Simulation summary

Crystal	System	Theory	Remark	Result
bare hexagonal La2O3(0001)	etch step *La + *OH + HF(g) → *La-F + H2O(g) (HF turning OH into H2O; once the site has reacted with 1 HF), 1.20 nm² cell	rev-vdW-DF2//r2SCAN+rVV10	not checked against measurements; other bonds change too	reaction energy (from the separated reactants to the separated products, at the best site found) -0.77 eV
organosilicate glass (SiCOH) with one methyl group to three Si (modelled as Si30C10O55H30)	reaction Si-CH3 + CH3OH → Si-OCH3 + CH4 of one molecule with one Si-CH3 bond, lowest found in a search over such bonds	PBE0-D3(BJ) on r2SCAN+rVV10 geometries	the same calculation in r2SCAN+rVV10 missed its lab check on reaction energies; the glass is a bond-switching model	reaction energy (from the free gas and the empty glass, with the by-product removed to the gas, negative if favourable) -1.27 eV
otherwise H-saturated Ge(001)(2×1)	reaction SiH2Cl2(g) → SiHCl2* + H* (dissociative adsorption; SiHCl2 goes to the Sn atom and H to the Ge atom) at the two atoms of one dimer (bare Ge and bare Sn), in-plane supercell area 2.56 nm²	HSE06-D3(BJ)//r2SCAN+rVV10 with a ωB97M-V cluster correction	not checked against measurements; one fragment hasn't reached its own site; other bonds change too; the product isn't quite the equation's	reaction energy (from the separated reactants to the product) -0.63 eV
H2(ads) → 2 H(ads) on Mo(321) with 6.3 preadsorbed I atoms per nm²	slab cell with a surface area of 1.11 nm²	RPBE//rev-vdW-DF2	not checked against measurements; an adsorbed state may be short-lived	reaction energy (each species adsorbed separately) -0.92 eV
reaction AlClF* → AlF* + Cl* on Al-terminated D023-ZrAl3(110)	-	RPBE//rev-vdW-DF2	this method puts whole depositions too far uphill	reaction energy (each species adsorbed separately) 0.17 eV
elementary step CH2CHCH* + * → CHCHCH* + H* on Mo5Si3(110) with Si termination	-	r2SCAN+rVV10//rev-vdW-DF2	not checked against measurements	reaction energy (each species adsorbed separately) -0.21 eV
fragmentation of adsorbed Al(CH2CHCH2)I into AlI and CH2CHCH2 adspecies on Al-terminated NiAl(100)	-	rev-vdW-DF2	this method puts whole depositions too far uphill	reaction energy (each species adsorbed separately) -0.70 eV
surface step Al(CH3)3(ads) → Al(CH3)2(ads) + CH3(ads) on Al/Ir-terminated IrAl(110) with a preadsorbed PF3 coverage of 2.9 nm⁻²	slab cell with a surface area of 1.02 nm²	optB88-vdW//rev-vdW-DF2	this method puts whole depositions too far uphill; a bond is so stretched that an adsorbate may be little more than its pieces; an adsorbed state may be short-lived	reaction energy (each species adsorbed separately) -0.56 eV
α-cristobalite SiO2(101) slab with a surface concentration of 4.9 F atoms per nm²	ligand transfer F* + Htfac → tfac* + HF (tfac = trifluoroacetylacetonate), which hands tfac to a top Si atom (originally bonded to 3 O and 1 F), 1.63 nm² slab cell	HSE06-D3(BJ)//r2SCAN+rVV10	not checked against measurements; the product has a lower form	reaction energy (from the separated reactants to the separated products) 0.91 eV; desorption energy of the gaseous product 0.14 eV
reaction Zr(N(CH3)2)3(Cp)* + H* → Zr(N(CH3)2)3* + CpH* on Si-terminated ZrSi2(021) (axes c < a < b)	-	RPBE//rev-vdW-DF2	this method puts whole depositions too far uphill	reaction energy (each species adsorbed separately) 0.08 eV
elementary step *SiCl2CH3 → *SiClCH3 + *Cl on tetragonal-phase MoSi2(110) with mixed Mo/Si termination	-	rev-vdW-DF2	not checked against measurements	reaction energy (each species adsorbed separately) -0.19 eV
AlI2 + NiCl2 → AlClI2 + NiCl reaction with all species adsorbed on Al-terminated Ni2Al3(10-11)	-	r2SCAN+rVV10//rev-vdW-DF2	this method puts whole depositions too far uphill	reaction energy (each species adsorbed separately) -0.32 eV
*Hf(NH3)I2 → *Hf(NH3)I + *I on the Hf/N-terminated HfN(100) facet	-	optB88-vdW//rev-vdW-DF2	this method puts whole depositions too far uphill	reaction energy (each species adsorbed separately) 0.44 eV
CHCCCHCO* fragmentation step giving CHCCCH* + CO* on an Rh(100) slab	-	optB88-vdW//rev-vdW-DF2	not checked against measurements	reaction energy (each species adsorbed separately) -0.87 eV
bare InP(110)	reaction Si2Cl6 → SiCl3* + SiCl3* (dissociative adsorption; SiCl3 = trichlorosilyl), 1.47 nm² cell	r2SCAN+rVV10	not checked against measurements	reaction energy (from the separated reactants to the product) -1.69 eV
the reaction Ti(NH3)CpCl* → Ti(HCl)(NH2)(Cp)* on N/Ti-terminated TiN(100)	-	RPBE//rev-vdW-DF2	this method puts whole depositions too far uphill	reaction energy (each species adsorbed separately) 3.20 eV